Calculated properties

Formula, System, Functional, Remark, Axial ⁹¹Zr hyperfine coupling b (A∥ = a + 2b) [MHz]
m-ZrO2, "technetium-on-zirconium substitution, charge +2, spin 1/2, about C1 symmetry, nucleus: Zr with 7 O at 2.04 to 2.27 Å, 3.44 Å from the atom with the most spin", r2SCAN on HSE06 geometries, hardly checked against measurements for such a metal; the isotropic part lacks core polarization; in a test radical the isotropic part was over 25% off the all-electron value, -1.91